Simulation summary

r2SCAN ΔSCF predicts that a Ga atom (neighbours O at 1.85, 1.92, 1.99 and 2.00 Å; H at 1.65 Å; nearest metal In at 3.08 Å; 1.65 Å from the defect) at interstitial H (charge -1; as H on metal; nearest metals Ga at 1.6 Å, In at 2.0 Å, Ga at 2.9 Å, Ga at 3.1 Å and Ga at 3.1 Å) in amorphous InGaZnO4 of low density (5.24 g/cm³) (remark: not checked against measurements; a learned potential made the glass; usually not the lowest form at this charge; without the cell's charged background, about 0.2 eV higher per unit of positive charge) has a gallium 2p core-level binding energy minus its mean value in the film without defects of -0.14 eV. HSE06 ΔSCF on r2SCAN geometries predicts that a Ga atom (neighbours O at 1.82, 1.89, 1.95, 2.04 and 2.04 Å; nearest metal Ga at 3.11 Å; 2.0 Å from the defect) at an O vacancy (charge +2; the missing O was bonded to 3 Ga; nearest metals Ga at 1.7 Å, Ga at 2.0 Å, Ga at 2.0 Å, Ga at 3.0 Å and Ga at 3.5 Å) in amorphous Ga2O3 (remark: not checked against measurements; a learned potential made the glass; includes a lasting rearrangement of the glass; without the cell's charged background, about 0.2 eV higher per unit of positive charge) has a gallium 2p core-level binding energy minus its mean value in the film without defects of 0.20 eV.